First-principles data

1. free-standing (111) slab of monoclinic (P21/c) ZrO2 with 5 cation layers, added O coverage of 4 per 49 Å² on each face, bound as peroxide: r2SCAN+rVV10 (remark: not checked against measurements) cation interlayer distance d_1,2, counted from the surface and averaged over the two sides of the slab 2.863 Å, cation interlayer distance d_2,3, counted from the surface and averaged over the two sides of the slab 2.854 Å
2. CsCu4Se3 (P4/mmm), r2SCAN-relaxed structure: r2SCAN average Fermi velocity 3.00 ×10⁵ m/s
3. clean Ru(0001) surface, reaction RuO4 → RuO3* + O* at a full inhibitor layer of 1,3-dimethylimidazol-2-ylidene (bound by IMe → C5H7N2* + ½ H2; 3.8 per nm²), supercell area 1.57 nm², p_gas = 10 Pa: transition-state theory on rev-vdW-DF2//r2SCAN+rVV10 (remark: not checked against measurements; from a constrained structure, not a true saddle; its electronic state is in doubt; the adsorbed precursor is ionized, so this holds only at about one per cell; the inhibitors move aside, over an unknown barrier; the top may be a constrained point on the way into the layer; with estimated vibrations) log10 of the forward rate constant from the adsorbed state (s⁻¹) at 250 °C 11.1
4. rock salt Al0.83Sc0.17N with Y on 8.33% of the cation sites, stress-free, one quasi-random Al36Sc8Y4N48 cell: HSE06 on r2SCAN+rVV10 geometries (remark: this method missed its lab check) theoretical VBM–CBM gap (counting any defect levels) 2.71 eV